Simulation summary

Within LAK on r2SCAN geometries, germanium-doped diamond (Fd-3m, 3.12% of C sites substituted, 5.5×10²¹ cm⁻³) (non-SOC calculation, ordered array of neutral impurities, host at its undoped r2SCAN lattice constants) (remark: the same calculation in HSE06 missed its lab check) is found to have a computed shift in bandgap energy from the undoped to the doped crystal (host-like band edges) of -0.380 eV.
Within DFT-r2SCAN, CdSe:I (wurtzite, P6₃mc) with I replacing 1.39% of the Se atoms (2.4×10²⁰ cm⁻³) (ordered doping with neutral centers, lattice parameters constrained to undoped r2SCAN+rVV10 values, excluding spin-orbit coupling) (remark: the same calculation in HSE06 missed its lab check) is found to have a computed shift in bandgap energy from the undoped to the doped crystal (host-like band edges) of 0.005 eV.
GaSb (F-43m) with 6.25% of the Ga atoms replaced by Sn (1.1×10²¹ cm⁻³) (ordered doping with neutral centers, lattice parameters constrained to undoped r2SCAN+rVV10 values, excluding spin-orbit coupling) was studied in TASK on r2SCAN geometries (remark: the same calculation in HSE06 missed its lab check), where its computed shift in bandgap energy from the undoped to the doped crystal (host-like band edges) equals -0.051 eV.
InP (F-43m) with 6.25% of the In atoms replaced by Y (1.2×10²¹ cm⁻³) (ordered doping with neutral centers, lattice parameters constrained to undoped r2SCAN+rVV10 values, excluding spin-orbit coupling) was studied in DFT-r2SCAN (remark: the same calculation in HSE06 missed its lab check), where its computed shift in bandgap energy from the undoped to the doped crystal (host-like band edges) equals 0.261 eV.
beryllium-doped SiGe (F-43m) with a dopant concentration of 7.3×10²⁰ atoms/cm³ (3.12% of the germanium replaced) (non-SOC calculation, ordered alloy host at its undoped r2SCAN lattice constants, periodic neutral impurity array) was studied in DFT-r2SCAN (remark: the same calculation in HSE06 missed its lab check), where its computed shift in bandgap energy from the undoped to the doped crystal (host-like band edges) equals -0.083 eV.
Within DFT-r2SCAN, Si_P-doped InAlP₂ (P-4m2) at 1.56% site fraction, 3.4×10²⁰ Si/cm³ (non-SOC calculation, ordered alloy host at its undoped r2SCAN lattice constants, periodic neutral impurity array) (remark: not checked against measurements; other states lie between the host-like edges) is found to have a computed shift in bandgap energy from the undoped to the doped crystal (host-like band edges) of -0.027 eV.
gallium-doped ZnSe (F-43m) with a dopant concentration of 3.4×10²⁰ atoms/cm³ (1.56% of the zinc replaced) (non-SOC calculation, ordered array of neutral impurities, host at its undoped r2SCAN lattice constants) was studied in DFT-r2SCAN (remark: the same calculation in HSE06 missed its lab check), where its computed shift in bandgap energy from the undoped to the doped crystal (host-like band edges) equals -0.083 eV.
ZnSe (F-43m) with Br on 1.56% of the Se sites (3.4×10²⁰ cm⁻³) (periodic array of neutral dopants, at the undoped r2SCAN lattice, no spin-orbit coupling) was studied in LAK on r2SCAN geometries (remark: the same calculation in HSE06 missed its lab check), where its computed shift in bandgap energy from the undoped to the doped crystal (host-like band edges) equals -0.017 eV.
GaN:Sc (P63mc, [Sc] = 2.7×10²¹ cm⁻³, 6.25% of Ga sites) (non-SOC calculation, ordered array of neutral impurities, host at its undoped r2SCAN lattice constants) was studied in TASK on r2SCAN geometries (remark: the same calculation in HSE06 missed its lab check), where its computed shift in bandgap energy from the undoped to the doped crystal (host-like band edges) equals 0.214 eV.
Within HSE06 on r2SCAN geometries, α-Ga2O3 (R-3c) with Cl on 4.17% of the O sites (2.6×10²¹ cm⁻³) (periodic array of neutral dopants, at the undoped r2SCAN lattice, no spin-orbit coupling) (remark: this method missed its lab check) is found to have a computed shift in bandgap energy from the undoped to the doped crystal (host-like band edges) of -0.165 eV.
Within TASK on r2SCAN+rVV10 geometries, 2H-MoTe₂:Br (P63/mmc, [Br] = 5.4×10²⁰ cm⁻³, 2.08% of Te sites) (bulk layered crystal, periodic neutral dopants, undoped r2SCAN+rVV10 lattice, site symmetry m, no SOC) (remark: not checked against measurements; another form is close in energy, and other methods may prefer it; other states lie between the host-like edges) is found to have a computed shift in bandgap energy from the undoped to the doped crystal (host-like band edges) of 0.003 eV.
Within TASK on r2SCAN+rVV10 geometries, γ-InSe (R3m) doped with Cd on 3.12% of the In sites (5.3×10²⁰ cm⁻³) (bulk van der Waals crystal, ordered neutral dopants on the site next to 3 Se and 1 In in the layer's lower half along z, lattice fixed at undoped-host r2SCAN+rVV10 values, 3m site, without spin-orbit coupling) (remark: the same calculation in HSE06 missed its lab check; another form is close in energy, and other methods may prefer it) is found to have a computed shift in bandgap energy from the undoped to the doped crystal (host-like band edges) of -0.024 eV.